Calculated properties

When a neutral Fe vacancy in rhombohedral Sc-Fe-Ir compound Sc2Fe3Ir in R-3m (24-atom simulation cell) is calculated with GGA-PBEsol, the density of states within about 0.4 eV of the Fermi energy is 0.951 states/eV per atom, the degree of spin polarisation around EF is -14.10 %, the total magnetic moment per cell is 16.29 μB and the largest local spin magnetic moment μ_spin is 1.840 μB.
When O incorporated on the C sublattice (next to 6 Zr) in trigonal Hf3Zr3C2N4 in P3m1 (sublattice concentration 1/6) is calculated with SevenNet-0 (machine-learned potential), the substitutional energy is -3.2 eV.
When the (010) facet of monoclinic lead zinc sulfide Pb3Zn2S5 in C2/m (8.2 Å thin film) is calculated with r²SCAN, the ionization potential (IP) is 5.2 eV.
We ran r²SCAN on Ca3Pd2Ag in P4/mmm and found that its mean atomic volume is 23 Å³ per atom.
We ran HSE on the (100) facet of monoclinic La-Ni-Cu compound La3Ni7Cu2 in C2/m (8.2 Å thin film) and found that its calculated energy band gap is 0.0 eV.
We ran GGA-PBEsol on the (11-20) facet of rhombohedral magnesium mercury zinc sulfide MgHg2ZnS4 in R3m (4.0 Å thin film) and found that its ionization potential (IP) is 5.9 eV.
When monoclinic BaCoTe2O8 in C2/m is calculated with r2SCAN+rVV10, the magnetic moment per atom is 0.2 μB per atom.
When trigonal Mn-Pt-Ni compound MnPt2Ni9 in P-3m1 is calculated with MACE-MPA-0 (machine-learned potential), the C44 is 80.44 GPa, the Poisson's ratio (Voigt–Reuss–Hill average) is 0.302, the aggregate compressional wave velocity VP is 5.413 km s⁻¹, the aggregate shear-wave velocity VS is 2.882 km s⁻¹ and the Debye temperature from elastic constants is 418.9 K.
We ran HSE12s on the (110) facet of tetragonal Ta-Nb compound TaNb9 in P4/mmm (9.2 Å thin film) and found that its density of states within about 0.2 eV of the Fermi energy is 1.131 states/eV per atom.
We ran r²SCAN on S incorporated on the O sublattice in cubic barium ferroniobate (Ba2FeNbO6) in Fm-3m (sublattice concentration 1/24) (remark: not the ground state) and found that its total magnetic moment per cell is 20 μB and its largest local spin magnetic moment μ_spin is 3.977 μB.
We ran GGA-PBEsol on neutral Al on the As site (next to 4 Ga) in monoclinic Ga3AlN2As2 in Pm (32-atom simulation cell) and found that its density of states within about 0.4 eV of the Fermi energy is 0.134 states/eV per atom.
We ran LDA on neutral H in an interstitial position in trigonal In4Se3S in P3m1 (32-atom simulation cell) (remark: doubtful: the moment doesn't fit the electron count, so bands are partly filled on this k-mesh) and found that its calculated occupied-unoccupied gap is 0.000 eV.